strontium gold antimonide Sr4Au3Sb (space group I4/mmm), (001) plane strained biaxially by +2%, remaining dimensions unchanged by r2SCAN+SOC => electronic DOS in a window of about ±0.2 eV centered on the Fermi energy 0.474 states/eV per atom, strain energy E_s 6.898 meV/atom, average in-plane stress (σ_xx + σ_yy)/2 (tensile > 0) 1.846 GPa
WNi4 (space group I4/m), on the lattice of MnNi4 by r2SCAN => electronic DOS in a window of about ±0.2 eV centered on the Fermi energy 0.886 states/eV per atom
Lu3Pb7 (space group Cmmm) by r2SCAN (remark: doubtful) => electronic DOS in a window of about ±0.2 eV centered on the Fermi energy 0.441 states/eV per atom
Ga3BN2P2 (space group P3m1), under 3 GPa pressure by r2SCAN => electronic DOS in a window of about ±0.2 eV centered on the Fermi energy 0.071 states/eV per atom
ZrNiGa intermetallic (space group P-62m) by r2SCAN => electronic DOS in a window of about ±0.2 eV centered on the Fermi energy 0.348 states/eV per atom
PtCoCu6 intermetallic (space group P4/mmm), biaxially strained by +2.4% in the (001) plane by LDA => electronic DOS in a window of about ±0.2 eV centered on the Fermi energy 0.770 states/eV per atom, spin polarisation in the vicinity of the Fermi level -57.31 %, highest spin magnetic moment among all atomic sites 1.302 Bohr magnetons
CeCu2Pb2 intermetallic (space group I4/mmm) by PBEsol (remark: doubtful) => electronic DOS in a window of about ±0.2 eV centered on the Fermi energy 2.178 states/eV per atom
CrAu3 intermetallic (space group Pm-3m), (001) plane strained biaxially by +2%, remaining dimensions unchanged by PBEsol => electronic DOS in a window of about ±0.2 eV centered on the Fermi energy 0.471 states/eV per atom, avg. Fermi velocity v_F 5.082 10⁵ m/s, spin polarisation in the vicinity of the Fermi level 3.82 %, highest spin magnetic moment among all atomic sites 3.713 Bohr magnetons, MAE (positive for easy axis) -0.031 meV/atom, magneto-crystalline anisotropy energy (MAE) per volume (positive values favour an easy axis) -0.287 MJ/m³
Ti3MoC4 (space group I4/mmm) by PBEsol => electronic DOS in a window of about ±0.2 eV centered on the Fermi energy 0.295 states/eV per atom, Hill shear modulus 218.8 GPa, E_Hill 526.9 GPa, c11 650.5 GPa, c12 128.2 GPa, c13 120.0 GPa
TiFe5 intermetallic (space group F-43m) by HSE06 (remark: doubtful) => electronic DOS in a window of about ±0.2 eV centered on the Fermi energy 0.171 states/eV per atom, spin polarisation in the vicinity of the Fermi level 28.30 %, highest spin magnetic moment among all atomic sites 3.254 Bohr magnetons
HfZr2STe5 (space group Cm), +1% biaxial strain in the (001) plane, other dimensions held by r2SCAN+D3(BJ) => electronic DOS in a window of about ±0.2 eV centered on the Fermi energy 0.160 states/eV per atom, strain energy E_s 0.994 meV/atom, average in-plane stress (σ_xx + σ_yy)/2 (tensile > 0) 0.601 GPa
barium yttrium zirconium oxide Ba2YZrO6 (space group C2/m) by LDA (remark: doubtful: the average over energy may be far from the value at the Fermi level itself, and can even change the other way) => electronic DOS in a window of about ±0.2 eV centered on the Fermi energy 1.016 states/eV per atom
Sc2CoGaGe (space group C2/m), -4.5% uniaxial strain along [100], other dimensions held by PBEsol => electronic DOS in a window of about ±0.2 eV centered on the Fermi energy 0.660 states/eV per atom, strain energy E_s 21.51 meV/atom, uniaxial stress (tension positive) -9.660 GPa
rock-salt gallium monophosphide (space group Fm-3m) by LDA (VWN) => electronic DOS in a window of about ±0.2 eV centered on the Fermi energy 0.545 states/eV per atom, avg. Fermi velocity v_F 8.368 10⁵ m/s
Fe2PtNiN (space group P4/mmm), at 10 GPa by PBEsol => electronic DOS in a window of about ±0.2 eV centered on the Fermi energy 0.838 states/eV per atom, spin polarisation in the vicinity of the Fermi level -58.41 %, highest spin magnetic moment among all atomic sites 2.478 Bohr magnetons, MAE (positive for easy axis) 0.321 meV/atom, magneto-crystalline anisotropy energy (MAE) per volume (positive values favour an easy axis) 4.903 MJ/m³, atomic orbital magnetic moment (most magnetic element) 0.030 Bohr magnetons
LaPtNiIn2 (space group P4/nmm) by PBEsol (remark: doubtful) => electronic DOS in a window of about ±0.2 eV centered on the Fermi energy 0.752 states/eV per atom
Ni2AgAl5 intermetallic (space group Imm2) by LDA => electronic DOS in a window of about ±0.2 eV centered on the Fermi energy 0.426 states/eV per atom
Ce2NiGe (space group P21/m) by PBEsol => electronic DOS in a window of about ±0.2 eV centered on the Fermi energy 2.091 states/eV per atom
MgIr2Ga2 intermetallic (space group P4/mbm), under 1.5 GPa pressure by LDA => electronic DOS in a window of about ±0.2 eV centered on the Fermi energy 0.241 states/eV per atom
Nb8Fe intermetallic (space group Fmmm), under 8 GPa pressure by PBEsol => electronic DOS in a window of about ±0.2 eV centered on the Fermi energy 0.915 states/eV per atom
WN (space group Pnma) by HSE03 => electronic DOS in a window of about ±0.2 eV centered on the Fermi energy 0.290 states/eV per atom
gold silver fluoride AuAgF5 (space group P-1) by PBEsol => electronic DOS in a window of about ±0.2 eV centered on the Fermi energy 0.155 states/eV per atom
Hf3V intermetallic (space group Cmcm) by vdW-DF2 => electronic DOS in a window of about ±0.2 eV centered on the Fermi energy 1.236 states/eV per atom
Mo2ZrSe5Te (space group P3m1) by rev-vdW-DF2 => electronic DOS in a window of about ±0.2 eV centered on the Fermi energy 0.397 states/eV per atom